{"compound": "wurtzite GaN", "space_group": "P63mc", "system": "Tc on Ga's site, charge +1, spin 1/2, about Cs symmetry, nucleus: Ga with 4 N at 1.93 to 1.97 Å, 3.26 Å from the atom with the most spin, mean of 2 alike", "method": "HSE06", "remark": "the isotropic part lacks core polarization", "principal value of A(⁶⁹Ga) closest to zero [MHz]": 4.62, "intermediate-magnitude principal value of the ⁶⁹Ga hyperfine tensor [MHz]": 5.33, "largest-magnitude principal value of the ⁶⁹Ga hyperfine tensor [MHz]": 8.62}
{"compound": "monoclinic gallium oxide", "system": "complex of the Li interstitial and N replacing O, charge +1, spin 1/2, on the O site with 3 Ga at a mean 1.87 Å, about C1 symmetry, nucleus: Ga with 3 O at 1.84 to 1.87 Å and 1 N at 1.89 Å, 1.89 Å from the atom with the most spin", "method": "HSE06", "remark": "the isotropic part lacks core polarization", "principal value of A(⁶⁹Ga) closest to zero [MHz]": -118, "intermediate-magnitude principal value of the ⁶⁹Ga hyperfine tensor [MHz]": -126, "largest-magnitude principal value of the ⁶⁹Ga hyperfine tensor [MHz]": -128}
{"compound": "zinc-blende GaP", "space_group": "F-43m", "system": "N on P's site next to O on P's site, charge 0, spin 1/2, about Cs symmetry, nucleus: Ga with 4 P at 2.36 Å, 3.89 Å from the atom with the most spin, mean of 2 alike", "method": "HSE06", "remark": "the isotropic part lacks core polarization", "principal value of A(⁶⁹Ga) closest to zero [MHz]": 72.8, "intermediate-magnitude principal value of the ⁶⁹Ga hyperfine tensor [MHz]": 74.5, "largest-magnitude principal value of the ⁶⁹Ga hyperfine tensor [MHz]": 87.4}
{"compound": "zinc-blende gallium arsenide", "system": "complex of a Ga antisite on the As site and C replacing As, charge 0, spin 1/2, about Cs symmetry, nucleus: Ga with 3 Ga at 2.38 to 2.52 Å, part of the defect and with the most spin", "method": "HSE06", "remark": "probably depends on the cell's size; the isotropic part lacks core polarization", "principal value of A(⁶⁹Ga) closest to zero [MHz]": 48.9, "intermediate-magnitude principal value of the ⁶⁹Ga hyperfine tensor [MHz]": -191, "largest-magnitude principal value of the ⁶⁹Ga hyperfine tensor [MHz]": -219}